compound & symmetry & case & method & remark & result \\
\hline
PtNi2 & I41/amd & (001) surface, 5.5 Å film & GGA-PBEsol & - & net moment 0.67 μB per atom \\
Au$_{2}$Pd$_{6}$Zr & #12 & - & r²SCAN & - & shortest distance between two atoms 2.738 Å \\
TaPt3Se8 & P-3m1 & neutral Se vacancy (site 2 of 4), 36-atom cell & r2SCAN+D3(BJ) & - & density of states within about 0.4 eV of the Fermi level 0.310 states/eV per atom \\
LaMg$_{2}$Si$_{2}$ & #123 & - & LDA & - & density of states within about 0.4 eV of the Fermi level 0.300 states/eV per atom \\
beta-iron disilicide & - & sulfur-for-silicon substitution (site 2 of 2), substituted fraction x = 1/16 & r²SCAN & doubtful: it includes the strain energy of another functional's geometry & substitution energy 1.85 eV \\
KBaCoH6 & F-43m & neutral K vacancy, 36-atom cell, from the pure elements & r2SCAN-L & doubtful: it includes the strain energy of another functional's geometry & defect formation energy 3.24 eV \\
Pb$_{7}$SnCu$_{4}$ & #215 & - & GGA-PBEsol & - & bulk modulus 60 GPa \\
Ru$_{3}$OsTa$_{4}$ & #5 & - & PET-MAD-S 1.6 (machine-learned potential) & - & shear modulus (Hill average) 94.46 GPa; Young's modulus (Hill average) 246.5 GPa; highest zone-centre vibration of the computed cell 209.6 cm⁻¹; energy of mixing from TaRu and TaOs in the Imma structure -5.574 meV/atom; Poisson's ratio (Hill average) 0.305; longitudinal speed of sound in a polycrystal 4.603 km/s \\
Sr$_{2}$CoCuP$_{2}$ & P-6m2, no. 187 & neutral antisite P on the Cu sublattice ($\mathrm{P_{Cu}}$), 24-site supercell, all Δμ = 0 relative to the elemental phases & PET-OMat-S (machine-learned potential) & - & defect formation energy 0.49 eV \\
Fe5B2Ge & I4/mcm & - & GGA-PBEsol & - & density of states within about 0.4 eV of the Fermi level 0.909 states/eV per atom; spin polarisation near the Fermi level -41.70 %; largest spin moment on one atom 2.022 μB \\
Pt$_{4}$MoVSi$_{6}$ & #6 & neutral silicon-site vacancy (site 1 of 6), 24 atoms/cell & GGA-PBEsol & - & density of states within about 0.4 eV of the Fermi level 0.423 states/eV per atom \\
Zn$_{8}$LaCa$_{3}$ & #143 & neutral calcium-site vacancy (next to 1 Ca, 3 La and 12 Zn), 36 atoms/cell & GGA-PBEsol & - & density of states within about 0.4 eV of the Fermi level 0.516 states/eV per atom \\